| formula | symmetry | case | functional | remark | result |
|---|---|---|---|---|---|
| Pb5Ge3O8 | I4mm | - | mBJ | - | electron effective mass m* 0.39 m0 |
| LiLa₂FeO₆ (lithium lanthanum iron oxide) | R-3 | uniaxial strain ∥ [0001]: +1.5%, transverse dimensions constant | LDA+U | not the ground state; doubtful | harmonic mean of the directional hole effective masses 1.310 m0 |
| NbRuSi (niobium ruthenium silicide) | P-62m | constrained to the HfRuSi lattice | DFT-PBEsol | - | electronic density of states near the Fermi level (within about 0.2 eV) 0.962 states/eV per atom |
| hexagonal titanium diboride | - | shear strain of +1.12% between the [1-100] and [11-20] directions | r²SCAN+rVV10 | - | electronic density of states near the Fermi level (within about 0.2 eV) 0.128 states/eV per atom; E_strain 1.029 meV per atom; shearing stress 3.466 GPa |